crystal, space group, case, functional, result
Ir2NiCu2Al3, Cmm2, "neutral Cu vacancy, 32-atom cell, from the pure elements", PBEsol, formation energy 1.1 eV
HfNb11, Cmmm, "(010) surface, 13.9 Å film", r2SCAN, work function 4.6 eV
intermetallic SrIrCuZn, R3m, "(112̄0) surface plane, t_film = 8.6 Å", r2SCAN+SOC, density of states within about 0.2 eV of the Fermi level 0.486 states/eV per atom
MgO₇Si₂Sn, C2, "gallium-on-silicon substitution, 1 out of 6", r2SCAN, substitution energy 5.8 eV